Calculated properties

- cubic HfO2 (111) slab model (space group P-43m, 4 cation layers, no substrate), bare slab, symmetry preserved: HSE06 on r2SCAN+rVV10 geometries (remark: not checked against measurements) E_rel of the parent crystal (reference: bulk monoclinic P21/c) 183.9 meV per cation